DFT results

| Formula | Space group | Method | Shear modulus μ [GPa] | Young's modulus [GPa] |
|---|---|---|---|---|
| MoNiP | P-62m | r2SCAN | 101 | 269 |
| LaAsP4 | P21/m | r2SCAN+rVV10 | 30 | 77 |